According to r²SCAN, monoclinic Ba3RhAu [P21/m, No. 11] has a mean interband ε2 from 800 to 2500 nm of 19. According to r2SCAN+rVV10, Tl2UBr8 [C2/m] has a volume of 36.6 Å³/atom. At the r²SCAN level, rhombohedral La4MgZn2Al [R-3m, No. 166] shows a mean Bader charge (La) of 0.99 e, a mean Bader charge (Mg) of -0.18 e, a mean Bader charge (Zn) of -1.18 e and a mean Bader charge (Al) of -1.41 e. At the r²SCAN level, monoclinic Li5RhO5 [C2/m, No. 12] shows a formation energy of -1.68 eV/atom. According to r2SCAN+rVV10, rhombohedral Fr4HgAs2 [R-3m, No. 166] has a nearest neighbours (Hg–As) of 2.49 Å and a nearest neighbours (Fr–As) of 3.61 Å. According to r²SCAN, orthorhombic WSb2O6 [Aea2, No. 41] has a mean Bader basin volume (W) of 8.9 Å³, a mean Bader basin volume (Sb) of 19.1 Å³ and a mean Bader basin volume (O) of 13.5 Å³. According to r²SCAN, Heusler Pd2HfAl [Fm-3m, No. 225] has an absorption of a small sphere in water (400 to 700 nm) of 22 μm²/μm³ and an absorption of a small sphere in water (700 to 1350 nm) of 6.2 μm²/μm³. According to r²SCAN, orthorhombic Ba2MgIr4Ge4 [Cmcm, No. 63] has a mean Bader charge (Ba) of 1.27 e, a mean Bader charge (Mg) of 1.54 e, a mean Bader charge (Ir) of -1.17 e and a mean Bader charge (Ge) of 0.15 e. At the r2SCAN+rVV10 shifted to the HSE06 gap level, RbAuUTeSe2 [Cmcm] shows a refractive index at 589 nm (along a) of 3.02, a refractive index at 589 nm (along b) of 2.64 and a refractive index at 589 nm (along c) of 2.89. At the r²SCAN level, orthorhombic RbAg2F3 [Pmmn, No. 59] shows a formation energy of -1.72 eV/atom. According to r²SCAN, monoclinic LiSrAsS3 [P21/c, No. 14] has an electron density of states mass of 0.47 m_e, an effective density of conduction states at 300 K of 8.2e+18 per cm³, a distance to the next conduction band of 0.44 eV, a hole mass of 2.1 m_e, a hole density of states mass of 3.8 m_e and an effective density of valence states at 300 K of 1.8e+20 per cm³. According to r²SCAN, orthorhombic Mn2Zn6Al [Fmmm, No. 69] has a quadrupole coupling size (Al) of 6.43 MHz and a highest NQR line (Al) of 1.89 MHz.